Compound  Space group  Case  Theory  Remark  Result
amorphous InGaZnO4  -  O atom (bonded to 1 In and 3 Ga; 2.63 Å from the defect) at an O vacancy (charge +2; the missing O was bonded to 1 In, 1 Ga and 1 Zn; nearest metals Ga at 2.1 Å, Zn at 2.1 Å, In at 2.5 Å, Ga at 3.0 Å and Zn at 3.4 Å)  r2SCAN meta-GGA  not checked against measurements; a learned potential made the glass; without the cell's charged background, about 0.2 eV higher per unit of positive charge; with the core hole its sign may differ  initial-state chemical shift of the O 1s binding energy from its mean in the defect-free film 0.59 eV; O 1s binding energy shift in the initial-state approximation, relative to the same atom without the defect 0.25 eV
hexagonal Ru  P63/mmc  free-standing [10-10] nanowire (d = 0.47 nm), 6 atoms/cell  RPBE on rescaled r2SCAN geometries  -  density of states at the Fermi level 1.62 states/(eV atom)